First-principles data

polar orthorhombic (Pca21) ZrO2, clamped to the polar phase's (001) plane at -1% biaxial strain, in its own lowest orientation / r2SCAN+rVV10 / average Bader charge of Zr: 2.69 e / average Bader charge of O: -1.34 e
polar Pca2₁ phase of HfO2 with 6.25 cat.% Cd and compensating vacancies on 3.12% of O sites, stress-free, one quasi-random Hf30Cd2O62 cell, uniform polarization reversal through the tetragonal structure / r2SCAN+rVV10 (remark: the tetragonal structure is distorted) / VTS per cation: 33.51 Å³ / calculated electronic band gap (at the transition state): 4.00 eV
the gas-phase dissociative electron attachment e⁻ + CH2FCHF2 → CHF2CH2 + F⁻, parent molecule: 1,1,2-trifluoroethane / B2GP-PLYP-D3(BJ)//ωB97X-D3(BJ) (remark: not checked against measurements) / 0 K thermochemical threshold energy: 1.30 eV
imidazole adsorbed on dried amorphous SiO2, with strained, exposed Si and 1.4 free OH per nm², coverage 0.69 per nm², intact / RPBE-D3//r2SCAN+rVV10 (remark: the same calculation in r2SCAN+rVV10 missed its lab check; one small patch, and a learned potential made the glass; the surface is metastable, as it has a lower form) / adsorption energy (negative if bound): -1.74 eV
amorphous In-Ga-Zn oxide (In:Ga:Zn = 2:1:1), In atom (bonded to 5 O; 2.41 Å from the defect) at interstitial H (charge -1; as a hydroxyl; nearest metals In at 2.4 Å, In at 2.6 Å, Zn at 2.6 Å, In at 2.6 Å and In at 3.3 Å) / LAK on r2SCAN geometries (remark: such values missed their lab check, which had only other elements; a learned potential made the glass; it may ionize in a larger cell; metals trap two of the electrons, and in HSE06 such forms are almost never as stable as charge +1) / quadrupole coupling constant C_Q of ¹¹⁵In: 374 MHz
the gas-phase ion-pair formation e⁻ + Sn(NHMe)4 → Sn(NHMe)3⁻ + NHMe⁺ (rearranged) + e⁻ / r2SCAN-D4//ωB97X-D3(BJ) (remark: not checked against measurements) / 0 K thermochemical threshold energy: 6.65 eV
H_i defect in amorphous In-Zn oxide, cation ratio In:Zn = 2:1, charge -1, with H bonded to In at 1.91 Å, In at 1.92 Å, and 2.46 Å from the nearest O / DFT-r2SCAN (remark: a learned potential made the glass; this method's wavenumbers just missed their lab check) / highest harmonic wavenumber of H: 1321 cm⁻¹ / QB(H): -0.42 e
regular Hf-O bond near the interface of amorphous HfO2 on monolayer MoS2, 2.1 Å into the amorphous HfO2 from interface 1, total charge 0, reaction: Hf-O + H2 → Hf-H + H-O / HISS + transition-state theory with a kT/h prefactor (remark: one path at one site in one model; not checked against measurements) / log10(kf/s⁻¹) with zero-point energy correction at 125 °C: 4.4 / log10(kf/s⁻¹) with zero-point energy correction at 400 °C: 8.1 / base-10 logarithm of the reverse rate constant (s⁻¹) including zero-point energy at 125 °C: 10.1 / base-10 logarithm of the reverse rate constant (s⁻¹) including zero-point energy at 400 °C: 11.5
hydroxylated α-Al2O3(0001), with 15.3 bridging OH per nm², F atom (in C2F3O2; bonded to C; accepting an H bond from O; one of 3 alike) of the adsorbed product of the step OH* + CF3COOH → O2CCF3* + H2O, coverage 0.73 per nm² / r2SCAN on r2SCAN+rVV10 geometries (remark: the product may have lower forms) / atoms-in-molecules (AIM) charge on F in the ground state: -0.67 e / Bader charge on F in the core-hole state, including the charge of the hole: 0.06 e / ΔN_Bader of the adsorbate (core-hole state minus ground state, overestimates charge transfer): 0.08 / CLS_max − CLS_min for F 1s over like atoms (initial state): 0.25 eV
SnO2 (P42/mnm) with Ti on 2.08% of the Sn sites (5.7×10²⁰ cm⁻³), periodic array of neutral dopants, at the undoped r2SCAN lattice, site symmetry mmm / DFT-r2SCAN (remark: not checked against measurements) / average distance from Ti to its nearest neighbors: 1.989 angstrom / min. NN distance of Ti: 1.983 angstrom / maximum nearest-neighbor (NN) distance d_max of Ti: 2.001 angstrom / Ti displacement from the substitutional site: 0.00 angstrom / average first-nearest-neighbor (1NN) distance at the host site prior to substitution: 2.064 angstrom
bare Mo(110), surface Mo atom (bonded to 10 Mo, and to O of the adsorbate; 0.1 Å above the adsorbate-free surface's top heavy atom; one of 3 alike) beside the adsorbed product of the step OH* → O* + H* (earlier: OH is adsorbed alone), coverage 0.89 per nm² / r2SCAN+rVV10 (remark: the product may have lower forms) / lower end of the Mo–Mo bond-length range: 2.68 angstrom / maximum bond distance r_max(Mo–Mo): 3.15 angstrom / Mo–O bond length to the adsorbate: 2.03 angstrom
amorphous In-Ga-Zn-O (In:Ga:Zn = 3:1:2), In atom (neighbours O at 2.03, 2.08, 2.16, 2.19 and 2.21 Å; nearest metal Zn at 3.13 Å; 2.21 Å from the defect) at an O vacancy (charge +1; the missing O was bonded to 2 In, 1 Ga and 1 Zn; nearest metals Ga at 1.8 Å, In at 2.2 Å, In at 2.6 Å, Zn at 2.7 Å and Ga at 3.7 Å) / DFT-r2SCAN (remark: a learned potential made the glass; it may ionize in a larger cell; this form is never the stable one in HSE06) / s contribution to the local spin moment in the PAW sphere: 0.003 electrons / on-site p spin magnetisation within the PAW radius: 0.003 electrons / spin-up minus spin-down d occupation in the atom's PAW sphere: 0.004 electrons
InGaZnO4 (space group P2/m), P on O's site, Ga and Zn ordered in rows, charge 0, spin 1/2, on the O site with 2 Ga and 2 Zn at a mean 2.03 Å, about Cs symmetry, nucleus: Ga with 3 O at 1.84 to 1.90 Å and 1 P at 2.21 Å, 2.21 Å from the atom with the most spin, mean of 2 alike / DFT-HSE06 (remark: this charge is never the stable one; the isotropic part lacks core polarization) / smallest-magnitude principal value of the ⁶⁹Ga hyperfine tensor: -66.8 MHz / gallium-69 hyperfine parameter along the principal axis of second-strongest coupling: -70.2 MHz / largest-magnitude principal value of the ⁶⁹Ga hyperfine tensor: -74.1 MHz
beta-Si3N4, substitutional Pt on the Si site / DD-RSH-CAM (remark: spin-orbit coupling matters here, and is left out; less sure for a partly filled d or f shell) / charge-state transition level (3−/2−) referenced to the VBM: 4.48 eV / charge-state transition level (3−/2−) under the CBM: 2.40 eV / charge-state transition level (4−/3−) referenced to the VBM: 5.15 eV / charge-state transition level (4−/3−) under the CBM: 1.73 eV
Pt(111), with a quarter layer of O in fcc hollows (2×2), band of the antisymmetric Pt-O stretch of O bonded to three Pt (8 modes per cell), 1.1 nm² cell / r2SCAN+rVV10 (remark: not checked against measurements) / infrared intensity per cell for polarization perpendicular to the surface: 0.0 km/mol
AlN(10-10), with one OH on each top Al and one H on each top N, after replacing 2.2 OH per nm² by Cl, 0.93 nm² cell / r2SCAN+rVV10 (remark: the starting surface has a lower form) / highest occupied state of the slab's upper half relative to the vacuum level: -7.43 eV / conduction band edge of the slab's upper half on the absolute (vacuum) scale: -2.41 eV
TiAl (space group P4/mmm), (111) CTB, under 3% compressive strain along the plane's normal, counting the work against that constant stress / LDA on r2SCAN geometries (remark: not checked against measurements) / fault energy per unit area: 53.3 mJ/m²
unsaturated Si bond with three Si back-bonds near the SiO2/Si0.75Ge0.25(001) interface, Si0.75Ge0.25 being strained to Si, 0.8 Å into the Si0.75Ge0.25 from interface 2, total charge 0, reaction: Si-H + H′2 → Si-H′ + HH′ / HISS (remark: one path at one site in one model; the same calculation in HSE06 missed its lab check) / initial-state energy relative to the isolated neutral passivated site and gas-phase H2: 0.28 eV / TS energy vs. isolated neutral passivated site + H2(g): 2.93 eV / E_final − [E(isolated neutral passivated site) + E(H2, gas)]: 0.27 eV
Ni(EtCp)2 adsorbed on Ni-terminated δ-Ni2Si(100) (axes b < a < c) / detailed balance with unit sticking on optB88-vdW//rev-vdW-DF2 (remark: the same calculation in rev-vdW-DF2 missed its lab check on binding energies) / log10 k_des (s⁻¹) at 200 °C: -2.1 / log10 k_des (s⁻¹) at 300 °C: 1.6 / log10 k_des (s⁻¹) at 400 °C: 4.3
the gas-phase dissociative ionization e⁻ + GaFBr2 → GaBr2⁺ + F + 2 e⁻ / PBE0-D3(BJ)//ωB97X-D3(BJ) (remark: not checked against measurements) / 0 K thermochemical threshold energy: 12.79 eV
gas-phase addition reaction of MoOCl4 with BH3 giving MoH(BH2O)Cl4 / transition-state theory with Eckart tunneling on r2SCAN-D4//ωB97X-D3(BJ) (remark: not checked against measurements; one step's saddle wasn't found in DFT; may be far slower at low pressure) / log10 of the high-pressure-limit rate constant (cm³ molecule⁻¹ s⁻¹) at 100 °C: -12.7 / log10 of the high-pressure-limit rate constant (cm³ molecule⁻¹ s⁻¹) at 200 °C: -12.8 / log10 of the high-pressure-limit rate constant (cm³ molecule⁻¹ s⁻¹) at 300 °C: -12.7 / log10 of the high-pressure-limit rate constant (cm³ molecule⁻¹ s⁻¹) at 400 °C: -12.7
clean Ru(0001), surface Ru atom (bonded to 9 Ru, and to O of the adsorbate; level with the adsorbate-free surface's top heavy atom; one of 5 alike) beside reacted RuO4 (split into O2Ru (on Ru) and 2 × O (on Ru)), coverage 0.99 per nm² / RPBE ΔSCF on r2SCAN+rVV10 geometries (remark: its lab check passed, but had no case like this; other products may be lower) / Ru 3d5/2 core-level binding energy relative to EF (calibrated against one experimental peak): 279.99 eV / ΔBE(Ru 3d5/2) vs. the substrate peak: -0.01 eV
gas-phase dissociation GaMe(PH3)⁺ → GaMe⁺ + PH3 / ωB97M-V//ωB97X-D3(BJ) (remark: not checked against measurements) / dissociation energy at 0 K: 0.90 eV
a-GaZnO (Ga:Zn = 1:2), O atom (bonded to 3 Zn; 2.51 Å from the defect) at an O vacancy (charge +2; the missing O was bonded to 1 Ga and 3 Zn; nearest metals Ga at 2.1 Å, Zn at 2.2 Å, Zn at 2.4 Å, Zn at 3.1 Å and Zn at 3.1 Å) / DFT-r2SCAN (remark: not checked against measurements; a learned potential made the glass; without the cell's charged background, about 0.2 eV higher per unit of positive charge; with the core hole its sign may differ) / O 1s BE shift (initial state only) vs. mean O BE of the defect-free film: 0.04 eV / O 1s binding energy shift in the initial-state approximation, relative to the same atom without the defect: 0.57 eV
amorphous In-Ga-Zn-O (In:Ga:Zn = 5:1:3), O atom (bonded to 2 In, 1 Ga and 1 Zn; 3.62 Å from the defect) at interstitial H (charge -1; as a hydroxyl; nearest metals Ga at 2.4 Å, Ga at 2.5 Å, In at 2.6 Å, Zn at 3.0 Å and In at 3.1 Å) / LAK on r2SCAN geometries (remark: such values missed their lab check; a learned potential made the glass; it may ionize in a larger cell; metals trap two of the electrons, and in HSE06 such forms are almost never as stable as charge +1; includes a lasting rearrangement of the glass) / electric quadrupole coupling constant C_Q of the O-17 nucleus: 2.33 MHz
bare NiAl(110), N atom (bonded to 2 C and Ti, and to Al of the surface; one of 2 alike) of intact adsorbed Ti(NMe2)4, coverage 1.08 per nm² / r2SCAN ΔSCF on r2SCAN+rVV10 geometries (remark: not checked against measurements) / N 1s core-electron binding energy shift (ΔCEBE) referenced to N attached to 2 C and one Ti in gaseous Ti(N(CH3)2)4 after addition of the work function of the surface without adsorbates: 0.24 eV / initial-state part of the N 1s shift (relative to N bonded to 2 C and Ti in gaseous Ti(NMe2)4, after adding the adsorbate-free surface's work function): 2.04 eV / final-state (screening) part of the N 1s shift (relative to N bonded to 2 C and Ti in gaseous Ti(NMe2)4, after adding the adsorbate-free surface's work function): -1.80 eV
the gas-phase reaction Ta(NtBu)(NEt2)3 + H2 → Ta(NtBu)H(NEt2)2 + HNEt2 / ωB97M-V//PBE0-D3(BJ) (remark: not checked against measurements) / enthalpy change of the reaction at 298 K: 76.7 kJ/mol / ΔrG (298 K, 1 bar): 56 kJ/mol / ΔrG (500 K, 1 bar): 40 kJ/mol / ΔrG (700 K, 1 bar): 25 kJ/mol
neutral Cl loss channel in DEA to gaseous SiCl2(OH2) leaving SiCl(OH2)⁻ as a loosely bound complex / B2GP-PLYP-D3(BJ)//ωB97X-D3(BJ) (remark: not checked against measurements) / 0 K thermochemical threshold energy: 3.25 eV
otherwise H-terminated Si(110), band of the bend of SiH bonded to Ge and two Si (2 modes per cell) at the reacting site after the step Cl* + H* → HCl(g) (at two bonded surface atoms (Ge-Cl and Ge-H)), 1.3 nm² cell / rev-vdW-DF2 (remark: not checked against measurements; the product may have lower forms) / infrared intensity per cell for polarization perpendicular to the surface: 2.2 km/mol
TiN (space group Fm-3m), Cl_i migration, at rest Cl takes a site of N and pushes that atom out, under 1 bar of Cl2, as if the solution stayed dilute and no compound formed / PBEsol + harmonic transition-state theory on rescaled r2SCAN geometries and vibrations (remark: not checked against measurements; the small cell strains the interstitial, raising its energy; the small cell strains the saddle, raising its energy) / log10 permeability in atoms/(m·s) at 100 °C: -132.3 / log10 permeability in atoms/(m·s) at 400 °C: -65.5 / log10 permeability in atoms/(m·s) at 800 °C: -34.6
gas-phase dissociative ionization e⁻ + HfH(NMe2) → Hf(NMe2) + H⁺ + 2 e⁻ / PBE0-D3(BJ)//ωB97X-D3(BJ) (remark: not checked against measurements; the spin-orbit correction may lower a closed shell slightly too much) / 0 K thermochemical threshold energy: 16.49 eV
B2 RuGa, r2SCAN structure / LAK + Boltzmann transport with a constant mean free path (remark: the same calculation in r2SCAN missed its lab check) / single-band carrier concentration at 295 K from the absolute value of the mean RH: 4.14 ×10²² cm⁻³ / Hall mobility per nm of mean free path at 295 K: 2.57 cm2/V·s